DFT results

CsBeCl₃ (space group C2/m), (110) facet, thickness t = 7.0 Å by DFT (r2SCAN) => calculated min. direct gap 6.149 eV